crystal, case, theory, remark, effective coordination number of Gd, mean bond length of Gd [Å], effective coordination number of Hf, mean bond length of Hf [Å], effective coordination number of Zr, mean bond length of Zr [Å]
"Gd-doped, O-deficient tetragonal Hf0.5Zr0.5O2 (P42/nmc) with Gd on 6.25% of cation sites and compensating vacancies on 1.56% of O sites", "coherent with the (111) plane of the polar phase at 0% biaxial strain, in its own most stable orientation, one SQS supercell (Hf15Zr15Gd2O63)", r2SCAN+rVV10, "the tetragonal cell is distorted, and is tetragonal only on average", 7.8, 2.361, 6.5, 2.126, 6.9, 2.160